{"formula": "Sr₂Ga₂O₅", "sg": "Pbca", "xc": "DFT (r2SCAN)", "calculated band gap [eV]": 3.80}
{"formula": "iridium diboride", "sg": "Pmmn", "xc": "DFT-PBEsol", "energy of formation [eV/atom]": -0.12}
{"formula": "Rh₃SnB", "sg": "I4/mcm", "xc": "DFT (r2SCAN)", "density [g/cm³]": 10.45, "energy above competing phases [meV/atom]": -1, "cohesive energy [eV/atom]": 5.60, "states at Fermi level [per eV per atom]": 0.27}
{"formula": "Dy₂SeS", "sg": "R3m", "xc": "DFT (r2SCAN)", "shear modulus [GPa]": 56, "Young's modulus [GPa]": 139}
{"formula": "W₂Ga", "sg": "P3̄m1", "case": "(011̄1) slab", "xc": "DFT (r2SCAN)", "remark": "on (01−11)", "barrier to splitting gaseous N2 in r2SCAN [eV]": 0.00}
{"formula": "ZrW2O8", "sg": "C2/c", "case": "element: H", "xc": "hybrid DFT (HSE06)", "mean binding energy of H in the voids [eV]": -0.31, "swelling on filling with H [%]": -1.4, "calculated band gap once filled with H [eV]": 0.48}
{"formula": "zirconium trisulphide", "sg": "P2₁/m", "xc": "the study of doping limits (r2SCAN+rVV10, against HSE06's band edges)", "n-type doping limit below the conduction-band bottom [eV]": -0.80, "p-type doping limit above the valence-band top [eV]": -0.32}
{"formula": "rubidium polyphosphate", "sg": "P2₁/c", "xc": "DFT (r2SCAN)", "net moment [μB/atom]": 0.00}
{"formula": "TeSeO4", "sg": "Ima2", "case": "Al on Te's site", "xc": "the study of a defect (r2SCAN, against HSE06's band edges)", "defect's formation energy in mid-gap, under the growth that favours it [eV]": 0.62, "defect's formation energy in mid-gap on its cheapest site, under the growth that favours it [eV]": 0.62}
{"formula": "Cs₂MnS₂", "sg": "Ibam", "xc": "hybrid DFT (HSE06)", "calculated least direct gap [eV]": 3.75}
{"formula": "BaAu5", "sg": "P6/mmm", "xc": "r2SCAN+rVV10", "bulk modulus [GPa]": 101}
{"formula": "LaPd₂GeSb", "sg": "P4/nmm", "xc": "r2SCAN+rVV10", "shear modulus [GPa]": 38, "Young's modulus [GPa]": 104}
{"formula": "BaCdSiSe₄", "sg": "Ama2", "xc": "a search for surface states (r2SCAN)", "calculated reach of empty surface states into the gap [eV]": 0.00, "calculated reach of filled surface states into the gap [eV]": 0.14, "calculated part of the gap that surface states fill [eV]": 0.14}
{"formula": "Cu2ZnSiTeSe3", "sg": "Cm", "case": "(001) surface", "xc": "r2SCAN+rVV10", "remark": "may be polar", "surface energy [J/m2]": 1.03}
{"formula": "tetragonal silver gallium disulfide", "case": "(110) slab", "xc": "the study of adsorption in HSE06+D4 (starting from r2SCAN+rVV10's structures)", "adsorption energy of C by HSE06+D4 [eV]": 4.92}
{"formula": "K₂TeCl₄", "sg": "I4/mmm", "case": "Sb_Te", "xc": "r2SCAN+rVV10, against HSE06's band edges", "defect's deepest level, from the nearer band edge [eV]": 1.07, "defect's donor level, below the conduction-band bottom [eV]": 1.86, "dopant acceptor level above the valence-band top [eV]": 2.14}
{"formula": "dicalcium stannate", "sg": "Pbam", "case": "Bi_Sn", "xc": "the study of a defect (r2SCAN, against HSE06's band edges)", "defect's formation energy in mid-gap, under the growth that favours it [eV]": 0.14}
{"formula": "Y2CuGe3", "sg": "Fmmm", "case": "dilute Cd solute", "xc": "DFT (r2SCAN)", "heat of solution of Cd [eV]": 0.86, "heat of solution of Cd at saturation [eV]": 0.86, "change of volume by one atom of Cd [Å³]": 10.1}
{"formula": "Sc4SbS2", "sg": "Cmcm", "xc": "r2SCAN+rVV10", "net moment [μB/atom]": 0.00}
{"formula": "SrCa₂Cu₂", "sg": "Cmc2₁", "xc": "DFT (r2SCAN)", "net moment [μB/atom]": 0.00}
{"formula": "Hf₃SnO₈", "sg": "P1̄", "xc": "r2SCAN, of the electrons alone, at long wavelengths", "birefringence": 0.086, "refractive index": 2.120}
{"formula": "In₇AlSb₈", "sg": "F4̄3m", "case": "Agᵢ", "xc": "the study of a defect (r2SCAN+rVV10, against HSE06's band edges)", "defect's formation energy in mid-gap, under the growth that favours it [eV]": 0.94, "interstitial's formation energy in mid-gap, from its element [eV]": 0.94}
{"formula": "SrZn2O3", "sg": "Cmc21", "case": "ion: Cu, by: interstitial, directions: 1", "xc": "r2SCAN (on a learned potential's structures, which DFT didn't relax again where its forces were small, with any size correction from that potential's own relaxations)", "remark": "here with no correction for the supercell's size", "migration barrier for interstitial Cu along the easiest path [eV]": 0.657}
{"formula": "Hf₆C₂N₃", "sg": "P3̄1m", "case": "Co as a dilute alloying solute", "xc": "DFT-PBEsol", "heat of solution of Co on N's site [eV]": 1.59, "heat of solution of Co on N's site at saturation [eV]": 2.53, "change of volume by one atom of Co on N's site [Å³]": 10.3}
{"formula": "Zr₃AlC", "sg": "Pm3̄m", "xc": "r2SCAN+rVV10", "volume [Å³/atom]": 18.3}
{"formula": "Ba₂₄MnZr₅O₃₆", "sg": "P3̄", "xc": "DFT (r2SCAN)", "remark": "the magnetic order is undecided", "largest atomic moment [μB]": 2.59, "magnetisation [T]": 0.03, "lead of parallel spins over the best other order [meV per magnetic atom]": 0.0}
{"formula": "La₃HgN", "sg": "C2/m", "case": "(201̄) slab", "xc": "the study of adsorption in HSE06 (starting from r2SCAN's structures)", "adsorption energy of H by HSE06 [eV]": -0.90}
{"formula": "Zr2Ta3Ge4", "sg": "P21/c", "case": "(100) surface", "xc": "DFT (r2SCAN)", "surface energy [J/m2]": 1.69}
{"formula": "Gd₂HgS₄", "sg": "Fd3̄m", "xc": "DFT (r2SCAN)", "remark": "the magnetic order is undecided", "largest atomic moment [μB]": 6.96, "magnetisation [T]": 0.00, "lead of parallel spins over the best other order [meV per magnetic atom]": -3}
{"formula": "Cd₄TeS₃", "sg": "P4̄3m", "case": "(110) slab", "xc": "DFT (r2SCAN)", "surface energy [J/m2]": 0.36}
{"formula": "Hf₂Cr₂C₃", "sg": "C2/m", "xc": "DFT-PBEsol", "volume [Å³/atom]": 11.3}
{"formula": "NiTiTeO₆", "sg": "P4₂nm", "xc": "r2SCAN+U", "Debye mean of the sound speeds [km/s]": 4.52, "highest sound speed in any direction [km/s]": 8.44, "lowest sound speed in any direction [km/s]": 2.87, "acoustic impedance of a polycrystal [MRayl]": 43.1, "least lattice thermal conductivity at 300 K by Cahill's model [W/(m K)]": 1.39}